First-principles data

Within HSE, VSbO5 (space group C2/c) is found to have a calculated bandgap of 3.6 eV.

Within HSE06 with spin-orbit coupling, cesium copper tantalum selenide (Cs2CuTaSe4) (space group Fddd) is found to have a HSE06 direct–fundamental gap difference including SOC of 0.33 eV and a HSE06 band gap reduction due to spin-orbit coupling of 0.05 eV.

Within r²SCAN, the (211) surface of Sr3Rh4Pb13 (space group Pm-3n) is found to have a specific surface energy of 0.7 J/m^2.

The (110) surface of C2H6TeI2 (space group C2/c) was studied in r²SCAN, where its ionisation energy equals 6.2 eV.

LiCa4B3N6 (space group Im-3m) was studied in r²SCAN, where its heat of formation equals -1.3 eV atom⁻¹.

Within r²SCAN, the Ti-Pd compound Ti3Pd5 (space group P4/mmm) is found to have a heat of formation of -0.6 eV atom⁻¹.

Within r²SCAN, the (10-10) surface plane of Y-Zn-In compound Y3ZnIn2 (space group P-3m1) is found to have a WF of 3.4 eV.

Cs2SiH6 (space group Fm-3m) was studied in r²SCAN, where its average volume per atom equals 17 A^3/atom.